We ran r2SCAN on a neutral Ca monovacancy in orthorhombic CaGeO3 perovskite (Ca-rich limit) and found that its unrelaxed formation energy is 10.98 eV and its change of net moment is 1.9 μB.
We ran r2SCAN on a neutral O vacancy in perovskite SrIrO3 (space group Pnma) (site 8d at 0.21 0.54 0.71, O-rich) and found that its unrelaxed formation energy is 3.76 eV and its change of net moment is 0.0 μB.
We ran r2SCAN on a neutral O monovacancy in In(NO3)3 (space group Cc) (Wyckoff position 4a at (0.52, 0.47, 0.71), O-rich limit) and found that its unrelaxed formation energy is 1.65 eV and its change of net moment is 0.0 μB.
When a neutral Ba vacancy in Ba2IrO4 (space group I4/mmm) (Ba-rich) is calculated with r2SCAN, the unrelaxed formation energy is 6.93 eV and the change of net moment is 2.7 μB.
When a neutral O monovacancy in MgCdO2 (space group R-3m) (O-rich limit) is calculated with r2SCAN, the unrelaxed formation energy is 4.96 eV and the change of net moment is 0.0 μB.
We ran r2SCAN+rVV10 on a neutral Mg monovacancy in MgZnSe2 (space group Cm) (Wyckoff position 2a at (0.25, 0, 0.74), Mg-rich limit) and found that its unrelaxed formation energy is 5.52 eV and its change of net moment is 2 μB.
We ran r2SCAN+U on a neutral Mn monovacancy in BaYMn2O5 (space group P4/nmm) (Mn-rich chemical potential, lattice site 2c, frac. coords. [0.25, 0.25, 0.26]) and found that its unrelaxed formation energy is 4.72 eV and its change of net moment is 5.7 μB.
When a neutral B monovacancy in CaRh3B2 (space group P6/mmm) (B-rich limit) is calculated with r2SCAN, the unrelaxed formation energy is 1.32 eV and the change of net moment is 0.0 μB.
We ran r2SCAN on a neutral Si vacancy in TiGeSi (space group C2/c) (Si-rich) (remark: ends as Ge on Si's site beside a vacancy of Ge) and found that its unrelaxed formation energy is 2.26 eV and its change of net moment is 0.0 μB.
When a neutral Ta vacancy in TaPd9In2 (space group P4/mmm) (Ta-rich) is calculated with r2SCAN, the unrelaxed formation energy is 3.85 eV and the change of net moment is 0.0 μB.
We ran r2SCAN on a neutral Fe monovacancy in Fe5Ga (space group Cmmm) (Wyckoff position 2a at (0, 0, 0), Fe-rich limit) and found that its unrelaxed formation energy is 1.23 eV and its change of net moment is -2.9 μB.
When a neutral Bi monovacancy in Ba4BiInO8 (space group Cmmm) (Bi-rich limit) is calculated with r2SCAN, the unrelaxed formation energy is 10.37 eV and the change of net moment is 1 μB.
We ran r2SCAN on a neutral O vacancy in corundum-type Mg4Ta2O9 (space group P-3c1) (site 6f at 0.29 0 0.25, O-rich) and found that its unrelaxed formation energy is 6.52 eV and its change of net moment is 0.0 μB.
We ran r2SCAN on a neutral P monovacancy in quartz-type BPO4 (P-rich limit) and found that its unrelaxed formation energy is 16.36 eV and its change of net moment is 1 μB.
When a neutral Sr monovacancy in Ba7SrTi8O24 (space group I4mm) (Sr-rich limit) is calculated with r2SCAN, the unrelaxed formation energy is 10.59 eV and the change of net moment is 1.9 μB.
We ran r2SCAN on a neutral B monovacancy in Ca2Ir2B (space group Immm) (B-rich limit) and found that its unrelaxed formation energy is 2.78 eV and its change of net moment is 0.0 μB.
We ran r2SCAN+rVV10 on a neutral Sb vacancy in Cd2Sn2SbAs3 (space group C2) (Sb-rich) and found that its unrelaxed formation energy is 2.33 eV.
We ran r2SCAN on a neutral O vacancy in CaAl2O4 (space group P21/m) (site 2e at 0.14 0.25 0.07, O-rich) and found that its unrelaxed formation energy is 7.31 eV and its change of net moment is 0.0 μB.
When a neutral Sr monovacancy in SrIn2 (space group P6_3/mmc) (Sr-rich limit) is calculated with r2SCAN, the unrelaxed formation energy is 2.35 eV.
We ran r2SCAN on a neutral O monovacancy in cubic double perovskite Ba2CaMoO6 (O-rich limit) and found that its unrelaxed formation energy is 6.24 eV.
When a neutral As monovacancy in Ca3Pd4As4 (space group Immm) (Wyckoff position 4i (0, 0, 0.45), As-rich limit) is calculated with r2SCAN, the unrelaxed formation energy is 2.35 eV and the change of net moment is 0.0 μB.
We ran r2SCAN+rVV10 on a neutral Ga monovacancy in chalcopyrite CuGaTe2 (Ga-rich limit) and found that its unrelaxed formation energy is 2.14 eV.
When a neutral As monovacancy in marcasite-type RuAs2 (As-rich limit) is calculated with r2SCAN, the unrelaxed formation energy is 4.03 eV and the change of net moment is 1 μB.
We ran r2SCAN+rVV10 on a neutral S vacancy in Bi5S7 (space group C2/m) (site 4i at 0.05 0 0.78, S-rich) (remark: Another defect let the crystal relax to a form that is 8 meV per atom lower, so the crystal may be unstable, though in a metal so small a gain may come from the sampling of k-points) and found that its unrelaxed formation energy is 2.12 eV.